{"formula": "TaI2Cl3", "sg": "P-1", "case": "W on Ta's site", "xc": "r²SCAN+rVV10 with HSE06 band edges", "N_unpaired (q = +1)": 0.00, "N_unpaired (q = 0)": 1, "N_unpaired (q = -1)": 2}
{"formula": "wolframite-type GaO4Ta", "sg": "P2/c, No. 13", "case": "antisite Ta on the Ga sublattice", "xc": "r²SCAN with HSE06 band edges", "N_unpaired (q = +2)": 0.00, "N_unpaired (q = +1)": 1, "N_unpaired (q = 0)": 2}